Simulation summary

r2SCAN+U shifted to the HSE06 gap run on F7MoRb2 (Pmn21, No. 31) finished: n(0) = 1.53, high-frequency dielectric constant = 2.34, refractive index at a wavelength of 589 nm = 1.55, double refraction at long wavelengths = 0.030, Δn at 589 nm = 0.028, photon energy at which the direct absorption coefficient reaches 1 μm⁻¹ = 5.21 eV
r2SCAN shifted to the HSE06 gap run on MgNa2S2 (Ibam, No. 72) finished: n(0) = 1.91, high-frequency dielectric constant = 3.64, refractive index at a wavelength of 589 nm = 1.97, double refraction at long wavelengths = 0.055, Δn at 589 nm = 0.065, Abbe number = 20
r2SCAN+U shifted to the HSE06 gap run on F5FeZn (P-1, No. 2) finished: n(0) = 1.54, high-frequency dielectric constant = 2.38, refractive index at a wavelength of 589 nm = 1.56, double refraction at long wavelengths = 0.051, Δn at 589 nm = 0.058, Abbe number = 40
r2SCAN shifted to the HSE06 gap run on LiCaNpO5 (C2/c) finished: n(0) = 2.02, high-frequency dielectric constant = 4.07, refractive index at a wavelength of 589 nm = 2.09, double refraction at long wavelengths = 0.080, Δn at 589 nm = 0.052, Abbe number = 18